First-principles data

formula & case & theory & remark & ground-state partial charge on Ir from Bader analysis [e] & final-state partial charge on Ir from Bader analysis, including the charge of the core hole [e] \\
\hline
bare Ir(111) & surface Ir atom (bonded to 9 Ir, and to C of the adsorbate; 0.3 Å above the adsorbate-free surface's top heavy atom; one of 2 alike) beside reacted Mo(CO)6 (split into C4MoO4 (on Ir) and 2 × CO (on Ir)), coverage 0.98 per nm² & r²SCAN on r²SCAN+rVV10 geometries & other products may be lower & 0.08 & -0.07 \\